We ran GGA-PBEsol on vanadium at the hafnium position in baddeleyite-type HfO$_{2}$ (charge state +1) and found that its distance from V to O (the nearest O) is 1.77 Å, its stretching force constant between V and O (the nearest O) is 13.8 eV/Å², its distance from V to O (the 2nd nearest O) is 1.81 Å, its stretching force constant between V and O (the 2nd nearest O) is 8.8 eV/Å², its distance from V to O (the 3rd nearest O) is 1.96 Å and its stretching force constant between V and O (the 3rd nearest O) is 3.2 eV/Å².